Simulation summary

* Al2Bi3Ga3P2 [R3m]: OFR2 DOS within ~0.2 eV of EF 0.081 states/eV per atom
* PtTa [P4/nmm]: MS-PBEl DOS within ~0.2 eV of EF 0.448 states/eV per atom, Fermi-surface average of vF 5.731 10⁵ m/s